Formula	Space group	Functional	Ionization potential [eV]
rhombohedral MgHgO$_{2}$(01$\bar{1}$2) slab	No. 166	r²SCAN+rVV10	6.61